Computed values

| compound | symmetry | functional | result | measured |
|---|---|---|---|---|
| As1 O3 Sb1 | F-43m | GGA-PBE | density 4.03 g/cm³; energy above competing phases 27 meV/atom; cohesive energy 4.23 eV/atom | - |
| Al1 As1 Be1 Te1 | Pmn2₁ | r²SCAN+rVV10 | density 4.38 g/cm³; energy above competing phases 23 meV/atom; cohesive energy 3.81 eV/atom | - |
| beta-palladium hydride | - | GGA-PBE | density 10.11 g/cm³; energy above competing phases 24 meV/atom; cohesive energy 3.05 eV/atom; states at Fermi level 0.25 per eV per atom | cohesive energy = 3.29 eV per atom |
| As2 K1 Mn2 Na1 | P4/nmm | r²SCAN | density 3.93 g/cm³; energy above competing phases 5 meV/atom; cohesive energy 3.04 eV/atom | - |
| K2Se2 | P-62m | r²SCAN+rVV10 | density 2.90 g/cm³; energy above competing phases -19 meV/atom; cohesive energy 2.92 eV/atom | - |
| Cd1 I7 Mn1 W1 | C2 | r²SCAN+U+rVV10 | density 5.63 g/cm³ | - |
| Cs2MnP2 | Ibam | GGA-PBE | density 3.80 g/cm³; energy above competing phases 43 meV/atom; cohesive energy 2.85 eV/atom; states at Fermi level 0.71 per eV per atom | - |
| Mn1 O3 V1 | Cmcm | PBE+U | density 3.32 g/cm³ | - |